Calculations on Fe$_{2}$Co$_{2}$Si in R-3m, #166 with PBEsol+SOC yield a D(E) averaged from about 0.2 eV below to about 0.2 eV above E$_{F}$ of 0.702 states/eV per atom, a largest local spin magnetic moment μ$_{spin}$ of 2.276 μ_B and a maximum on-site orbital magnetic moment (absolute value) of 0.047 μ_B.
Calculations on RuAgCu$_{2}$ in P2/m, #10 with PBEsol yield a D(E) averaged from about 0.2 eV below to about 0.2 eV above E$_{F}$ of 0.457 states/eV per atom and an average electron speed at the Fermi level of 4.753 10⁵ m/s.
Calculations on NbCoAl in P-62m, #189 with rMS-RPBEl yield a D(E) averaged from about 0.2 eV below to about 0.2 eV above E$_{F}$ of 0.625 states/eV per atom.
With SOGGA, we obtain for Co$_{4}$AgCu in Amm2, #38 a D(E) averaged from about 0.2 eV below to about 0.2 eV above E$_{F}$ of 1.042 states/eV per atom, a spin polarisation of the electronic states near the Fermi level of -69.03 % and a largest local spin magnetic moment μ$_{spin}$ of 1.744 μ_B.
Experimentally, Fe0.6Ni0.4 (alloy, Fm-3m) has an ordered moment of 2.44 μB (polycrystal, for Fe, 298 K, disordered, neutron scattering). With r2SCAN, we obtain for Fe$_{3}$Ni$_{2}$ in P-3m1, #164 a D(E) averaged from about 0.2 eV below to about 0.2 eV above E$_{F}$ of 0.576 states/eV per atom, a spin polarisation of the electronic states near the Fermi level of -51.85 % and a largest local spin magnetic moment μ$_{spin}$ of 3.072 μ_B.
Calculations on SrCaIrPtSn$_{4}$ in Amm2, #38 with PBEsol yield a D(E) averaged from about 0.2 eV below to about 0.2 eV above E$_{F}$ of 0.387 states/eV per atom.
With r²SCAN-L, we obtain for InSc$_{2}$CSn in P4/mmm, #123 a D(E) averaged from about 0.2 eV below to about 0.2 eV above E$_{F}$ of 0.384 states/eV per atom.
With LDA, we obtain for VPt in P4/mmm, #123 a D(E) averaged from about 0.2 eV below to about 0.2 eV above E$_{F}$ of 0.679 states/eV per atom and an average electron speed at the Fermi level of 4.707 10⁵ m/s.
Calculations on Ti$_{2}$Ta$_{2}$N$_{3}$ in I4/mmm, #139 (on the lattice of Ti2W2N3) with r2SCAN yield a D(E) averaged from about 0.2 eV below to about 0.2 eV above E$_{F}$ of 0.444 states/eV per atom.
Calculations on Cd3BN3 in P4/mmm with OFR2 yield a D(E) averaged from about 0.2 eV below to about 0.2 eV above E$_{F}$ of 0.083 states/eV per atom.
With HSE06, we obtain for TiPdGe in P-62m (+0.8% uniaxial strain along [0001]) a D(E) averaged from about 0.2 eV below to about 0.2 eV above E$_{F}$ of 0.231 states/eV per atom, an energy difference ΔE with respect to the unstrained lattice of 0.423 meV atom⁻¹ and an applied uniaxial stress (σ > 0 for tension) of 0.967 GPa.
With r2SCAN, we obtain for Zr$_{5}$WZn$_{2}$ in I4/mmm, #139 a D(E) averaged from about 0.2 eV below to about 0.2 eV above E$_{F}$ of 1.057 states/eV per atom.
Calculations on AlB2-type PuB$_{2}$ in P6/mmm, #191 (+2% uniaxial strain along [0001]) with PBEsol+SOC (remark: not the ground state) yield a D(E) averaged from about 0.2 eV below to about 0.2 eV above E$_{F}$ of 1.351 states/eV per atom, a largest local spin magnetic moment μ$_{spin}$ of 3.169 μ_B and a maximum on-site orbital magnetic moment (absolute value) of 1.708 μ_B.
With LDA, we obtain for AlB2-type NbB2 in P6/mmm (+3.6% biaxial strain in the (10-10) plane, other dimensions held) a D(E) averaged from about 0.2 eV below to about 0.2 eV above E$_{F}$ of 0.373 states/eV per atom, an average electron speed at the Fermi level of 7.628 10⁵ m/s, an energy difference ΔE with respect to the unstrained lattice of 51.18 meV atom⁻¹ and an average in-plane stress (tensile positive) of 23.26 GPa.
Calculations on Pb$_{4}$HgSeTe$_{4}$ in I4mm, #107 with HSE06 yield a D(E) averaged from about 0.2 eV below to about 0.2 eV above E$_{F}$ of 0.209 states/eV per atom.
Calculations on VO$_{2}$ in Fm-3m, #225 (on the lattice of WO2) with rSCAN yield a D(E) averaged from about 0.2 eV below to about 0.2 eV above E$_{F}$ of 0.797 states/eV per atom, an average electron speed at the Fermi level of 1.352 10⁵ m/s, a spin polarisation of the electronic states near the Fermi level of 99.85 % and a largest local spin magnetic moment μ$_{spin}$ of 1.230 μ_B.
With r2SCAN, we obtain for La$_{4}$Ir$_{3}$Zn in Pmm2, #25 (+4.5% uniaxial strain along [100], other dimensions held) a D(E) averaged from about 0.2 eV below to about 0.2 eV above E$_{F}$ of 0.663 states/eV per atom, an energy difference ΔE with respect to the unstrained lattice of 15.88 meV atom⁻¹ and an applied uniaxial stress (σ > 0 for tension) of 4.477 GPa.
With PBEsol, we obtain for CoCu$_{5}$Ni$_{2}$ in I4/mmm, #139 a D(E) averaged from about 0.2 eV below to about 0.2 eV above E$_{F}$ of 1.082 states/eV per atom, a spin polarisation of the electronic states near the Fermi level of -50.13 %, a Voigt–Reuss–Hill shear modulus of 67.82 GPa, a VRH-averaged elastic modulus E of 181.7 GPa, an elastic stiffness coefficient c$_{11}$ of 232.7 GPa and an elastic stiffness coefficient c$_{12}$ of 159.6 GPa.
Calculations on Mo8Cr in I4/mmm with HSE06 yield a D(E) averaged from about 0.2 eV below to about 0.2 eV above E$_{F}$ of 0.437 states/eV per atom.
With optB88-vdW, we obtain for MgCd2Zn6 in C2/m a D(E) averaged from about 0.2 eV below to about 0.2 eV above E$_{F}$ of 0.257 states/eV per atom.
Calculations on 1T-PtSe$_{2}$ in P-3m1, #164 (+1.12% shear strain between [1-100] and [11-20]) with HSE06+D3(BJ) yield a D(E) averaged from about 0.2 eV below to about 0.2 eV above E$_{F}$ of 0.066 states/eV per atom.
With PBEsol, we obtain for Hf4O5 in I4/m a D(E) averaged from about 0.2 eV below to about 0.2 eV above E$_{F}$ of 0.360 states/eV per atom.
With PBEsol, we obtain for Ba3Ge2Si2 in Immm (+2.25% biaxial strain in the (001) plane, other dimensions held) a D(E) averaged from about 0.2 eV below to about 0.2 eV above E$_{F}$ of 0.616 states/eV per atom, an energy difference ΔE with respect to the unstrained lattice of 8.203 meV atom⁻¹ and an average in-plane stress (tensile positive) of 2.026 GPa.
With r2SCAN, we obtain for Ti$_{3}$Ru$_{2}$Fe in P4/mmm, #123 (at 6 GPa) a D(E) averaged from about 0.2 eV below to about 0.2 eV above E$_{F}$ of 0.238 states/eV per atom.